Computed values

germania (I4_1/amd, tetragonal)
functional: MACE-MPA-0 (machine-learned potential)
total energy with respect to the rutile-type structure: 51.34 meV atom⁻¹

palladium dioxide (I4_1/amd, tetragonal)
functional: DFT (r2SCAN)
remark: doubtful: it includes the strain energy of another functional's geometry
total energy with respect to the rutile-type structure: 175.9 meV atom⁻¹

fluorite TiO2 (Fm-3m)
functional: rSCAN
total energy with respect to the rutile-type structure: 263.9 meV atom⁻¹

α-PbO2-type tin dioxide (Pbcn, orthorhombic)
functional: DFT (PBEsol)
remark: doubtful: it includes the strain energy of another functional's geometry
total energy with respect to the rutile-type structure: 14.34 meV atom⁻¹

MoO2 (I4/m)
functional: PET-OMat-S (machine-learned potential)
total energy with respect to the rutile-type structure: 99.61 meV atom⁻¹

zinc fluoride (Fm-3m, cubic)
functional: SevenNet-0 (machine-learned potential)
total energy with respect to the rutile-type structure: 123.2 meV atom⁻¹

magnesium hydride (Pa-3, cubic)
functional: DFT (r2SCAN)
total energy with respect to the rutile-type structure: 37.13 meV atom⁻¹